Calculated properties

Crystal, Symmetry, Case, Theory, ¹⁷O principal hyperfine coupling constant (smallest in magnitude) [MHz], Principal component of A(¹⁷O) with the second-largest magnitude [MHz], ¹⁷O principal hyperfine coupling constant (largest in magnitude) [MHz], A_iso^core(¹⁷O) [MHz]
monoclinic hafnium dioxide, -, "Ni in an interstitial position, charge +3, spin 1/2, about C1 symmetry, nucleus: O with 1 Ni at 1.83 Å and 3 Hf at 2.18 to 2.28 Å, 1.83 Å from the atom with the most spin", HSE06, 2.92, -7.31, -9.43, -3.93
alpha-quartz silicon(IV) oxide, "P3221, trigonal", "Ir in an interstitial position, charge +1, spin 1, about C2 symmetry, nucleus: O with 2 Si at 1.62 to 1.64 Å, 2.58 Å from the atom with the most spin, mean of 2 alike", HSE06, -24.7, -24.7, -35.7, 2.23